DFT results

Crystal & Space group & System & Theory & Result \\
\hline
CaYPd4In2 & P-6m2 & W substituting for Ca, 1 in 4 & r²SCAN & substitution energy 4.01 eV \\
AuAgCuIn3 & C2/m & neutral Cu vacancy, 36-atom cell & HSE06 & average DOS within approximately ±0.4 eV of the Fermi level 0.297 states/eV per atom \\
TiAgIn(11-20) surface & #194 & film 4.6 angstroms in thickness & r2SCAN+D3(BJ) & vacuum work function 4.37 eV \\
Ge5SSe3Te & R3m & (11-20) surface, 4.0 Å film & BLYP & EA 3.57 eV \\
Ta3Ge2 & #127 & - & HSE06 & computed band gap Eg 0.00 eV \\
MoCo2Al(110) surface & #225 & film 6.2 angstroms in thickness & PBEsol & average DOS within approximately ±0.2 eV of the Fermi level 0.899 states/eV per atom; spin polarization P close to the Fermi level 8.63 %; maximum spin magnetic moment on a single atom 0.637 Bohr magnetons \\
YMnNiGe2(100) surface & #119 & film 4.0 angstroms in thickness & PBEsol & magnetic moment 0.63 μB/atom \\
YPdAuAg & I-4m2 & (100) surface, 8.3 Å film & PBEsol & vacuum work function 3.88 eV \\